Computed values

Calculations on a F-for-O substitution complexed with a La-for-Hf substitution in o-HfO₂ (space group No. 29) (charge +1, spin 1/2, on the O site with 3 Hf at a mean 2.10 Å, about C1 symmetry, nucleus: O with 3 Hf at 2.03 to 2.14 Å, 4.54 Å from the atom with the most spin) with HSE06 hybrid DFT (remark: a lower, rearranged state exists; the electron may be partly the host's own) yield an isotropic ¹⁷O HFCC of -2.81 MHz, a ¹⁷O anisotropic HFCC A_aniso (A∥ = A_iso + 2A_aniso) of -3.39 MHz, a nuclear quadrupole coupling constant of ¹⁷O of 1.52 MHz, an electric field gradient asymmetry parameter of 0.68, a Voronoi atomic spin population ρ of 0.018 electrons and a p contribution to the site's PAW-sphere spin magnetisation of 0.017 electrons.